Simulation summary

G₀W₀@r²SCAN (with r²SCAN's spin-orbit coupling added) predicts that tellurium trioxide (#163) has a calculated smallest direct gap from G0W0 with spin-orbit coupling of 2.89 eV and a lowest direct bandgap relative to the fundamental bandgap (one-shot GW with spin-orbit interaction) of 0.00 eV.
G₀W₀@r²SCAN predicts that α-silicon nitride (#159) has a calculated smallest direct gap from G0W0 with spin-orbit coupling of 7.08 eV and a lowest direct bandgap relative to the fundamental bandgap (one-shot GW with spin-orbit interaction) of 0.07 eV.